Simulation summary

rev-vdW-DF2 predicts that an adlayer of NO on Ru(10-11) (0.93 nm² cell) has a work function (11.9 per nm²) of 6.55 eV, a mean Bader charge per adsorbate (11.9 per nm²) of -0.41 e, a work function (13.0 per nm²) of 6.50 eV, a mean Bader charge per adsorbate (13.0 per nm²) of -0.40 e, a work function (15.1 per nm²) of 6.42 eV and a mean Bader charge per adsorbate (15.1 per nm²) of -0.40 e.

RPBE on rescaled r2SCAN geometries gives an isolated 0.21 nm thick (001) slab of TiSi2 (Fddd) (1 monolayer, setting with a shortest and c longest) (remark: this method missed its lab check on elements' work functions) a work function of 4.00 eV.

rev-vdW-DF2 gives an adlayer of atomic Cl on Si-terminated PtSi(011) (axes b < a < c) (1.58 nm² cell) (remark: the surface itself rearranges; lies above a mixture of thinner and denser layers in rev-vdW-DF2) a work function (8.9 per nm²) of 5.62 eV and a mean Bader charge per adsorbate (8.9 per nm²) of -0.65 e.

rev-vdW-DF2 gives NO on Mo(110) (in-plane cell area 1.12 nm²) a work function (0.9 per nm²) of 4.97 eV, a mean Bader charge per adsorbate (0.9 per nm²) of -1.42 e, a work function (3.6 per nm²) of 5.36 eV, a mean Bader charge per adsorbate (3.6 per nm²) of -1.40 e, a work function (5.3 per nm²) of 5.62 eV and a mean Bader charge per adsorbate (5.3 per nm²) of -1.36 e.

rev-vdW-DF2 predicts that Al(CH3) on Al3Sc(111) with mixed Al/Sc termination (in-plane cell area 1.16 nm²) has a work function (0.9 per nm²) of 4.31 eV, a mean Bader charge per adsorbate (0.9 per nm²) of 0.42 e, a work function (3.4 per nm²) of 4.17 eV, a mean Bader charge per adsorbate (3.4 per nm²) of -0.05 e, a work function (5.2 per nm²) of 4.09 eV and a work function (6.9 per nm²) of 4.04 eV.

r²SCAN gives a free-standing 0.57 nm diameter [110] nanowire of TiN (Fm-3m) (8 atoms per repeat, as Ti4N4) (remark: this method missed its lab check on elements' work functions; magnetic here, unlike the bulk, perhaps spuriously) a work function of 3.74 eV.

r²SCAN gives a free-standing 0.89 nm thick (111) film of Ir (Fm-3m) (4 atomic layers) (remark: this method missed its lab check on elements' work functions) a work function of 5.56 eV.

r2SCAN+rVV10 predicts that an isolated Au atom on unsupported graphene with a divacancy whose rim has 4 C sites occupied by N (adsorption site, 70-atom periodic sheet) has a work function (on the atom's side) of 3.60 eV.

PBEsol on rescaled r2SCAN geometries predicts that a freestanding [110]-oriented nanowire, 1.99 nm in diameter, of Cu (Fm-3m) (69 atoms in one repeat length) (remark: this method missed its lab check on elements' work functions) has a work function of 4.68 eV.

r2SCAN+rVV10 gives pseudomorphic W on clean TiC(100) (2 ML) a work function of 4.35 eV, a shortest distance from the first layer to substrate C of 2.08 Å, a Bader charge per atom of the first layer of 0.34 e, a magnitude of the top layer's Hirshfeld spin moment per atom of 0.13 μB and a top layer's d-band centre relative to the Fermi level of 0.31 eV.

r2SCAN+rVV10 predicts that a pseudomorphic Mo overlayer on Nb(100) (3 ML) has a work function of 3.83 eV, a shortest distance from the first layer to substrate Nb of 2.78 Å, a Bader charge per atom of the first layer of -0.27 e, a magnitude of the top layer's Hirshfeld spin moment per atom of 1.05 μB and a top layer's d-band centre relative to the Fermi level of -0.03 eV.

rev-vdW-DF2 gives Rh(111) with an adlayer of Zn atoms (in-plane cell area 1.01 nm²) (remark: lies above a mixture of thinner and denser layers in rev-vdW-DF2) a work function (4.0 per nm²) of 4.60 eV, a mean Bader charge per adsorbate (4.0 per nm²) of 0.23 e, a work function (6.0 per nm²) of 4.43 eV, a mean Bader charge per adsorbate (6.0 per nm²) of 0.22 e, a work function (7.9 per nm²) of 4.55 eV and a mean Bader charge per adsorbate (7.9 per nm²) of 0.19 e.

r2SCAN+rVV10 gives a pseudomorphic Re overlayer on Pd(111) (1 ML) (remark: the slab's magnetism may be an artefact) a work function of 5.70 eV, a shortest distance from the first layer to substrate Pd of 2.66 Å, a Bader charge per atom of the first layer of 0.16 e, a magnitude of the top layer's Hirshfeld spin moment per atom of 0.02 μB and a top layer's d-band centre relative to the Fermi level of -0.91 eV.

RPBE on rescaled r2SCAN geometries gives an isolated 1.42 nm thick (111) slab of Ag (Fm-3m) (6-atomic-layer-thick film) (remark: this method missed its lab check on elements' work functions) a work function of 4.22 eV.

r2SCAN+rVV10 gives N-adsorbed Al(111) (θ = 3.6 N/nm², initially adsorbate-free surface) (surface area of 0.83 nm² per cell) (remark: a rebuilt layer, which a real surface needn't reach; this method missed its lab check on level shifts) a work function of 4.36 eV and a change in work function from the unmodified surface of 0.18 eV.

r2SCAN+rVV10 predicts that a pseudomorphic Pt overlayer on V(110) (2 ML) (remark: the slab's magnetism may be an artefact) has a work function of 5.93 eV, a shortest distance from the first layer to substrate V of 2.58 Å, a Bader charge per atom of the first layer of -0.42 e, a magnitude of the top layer's Hirshfeld spin moment per atom of 0.00 μB and a top layer's d-band centre relative to the Fermi level of -2.34 eV.

rev-vdW-DF2 predicts that δ-Ni2Si(100) (axes b < a < c), Ni-terminated, with an atomic C adlayer (in-plane cell area 1.05 nm²) has a work function (1.0 per nm²) of 5.13 eV and a mean Bader charge per adsorbate (1.0 per nm²) of -1.01 e.

r2SCAN+rVV10 predicts that a single Cd atom on freestanding graphene with a four-atom vacancy (one C atom and its three neighbours missing) (adsorption site, 68-atom periodic sheet) has a work function (on the atom's side) of 4.95 eV.

rev-vdW-DF2 predicts that layer of W adatoms on the Si-terminated (112) surface of tetragonal WSi2 (in-plane cell area 1.24 nm²) (remark: at best metastable in rev-vdW-DF2) has a work function (18.5 per nm²) of 4.53 eV and a mean Bader charge per adsorbate (18.5 per nm²) of 0.03 e.

rev-vdW-DF2 predicts that Ru overlayer of adatoms on Al-terminated RuAl(100) (in-plane cell area 1.07 nm²) (remark: lies above a mixture of thinner and denser layers in rev-vdW-DF2) has a work function (3.7 per nm²) of 4.24 eV, a mean Bader charge per adsorbate (3.7 per nm²) of -1.20 e, a work function (5.6 per nm²) of 4.43 eV, a mean Bader charge per adsorbate (5.6 per nm²) of -1.09 e, a work function (7.4 per nm²) of 4.52 eV and a mean Bader charge per adsorbate (7.4 per nm²) of -1.05 e.

RPBE on rescaled r2SCAN geometries gives an isolated 1.88 nm thick (0001) slab of TaN (P-6m2) (13-atomic-layer slab with two Ta-terminated surfaces) (remark: this method missed its lab check on elements' work functions) a work function of 4.95 eV.

rev-vdW-DF2 gives an adlayer of CH2CHCH2 on Al/Ni-terminated NiAl(110) (0.94 nm² cell) a work function (1.1 per nm²) of 4.38 eV, a mean Bader charge per adsorbate (1.1 per nm²) of -0.70 e, a work function (2.1 per nm²) of 4.02 eV, a mean Bader charge per adsorbate (2.1 per nm²) of -0.58 e, a work function (3.2 per nm²) of 3.77 eV and a mean Bader charge per adsorbate (3.2 per nm²) of -0.56 e.

rev-vdW-DF2 predicts that SiH* on Si-terminated tetragonal MoSi2(112) (in-plane cell area 1.24 nm²) has a work function (0.8 per nm²) of 4.53 eV, a mean Bader charge per adsorbate (0.8 per nm²) of -0.03 e, a work function (7.3 per nm²) of 4.54 eV, a mean Bader charge per adsorbate (7.3 per nm²) of 0.02 e, a work function (9.7 per nm²) of 4.48 eV and a mean Bader charge per adsorbate (9.7 per nm²) of -0.01 e.

RPBE on rescaled r2SCAN geometries predicts that an isolated 1.31 nm thick (100) slab of CoSi (P213) (24 atomic layers, both surfaces Co/Si-terminated and cleaved 0.87 Å above the next Co/Si layer) (remark: this method missed its lab check on elements' work functions) has a work function of 4.43 eV.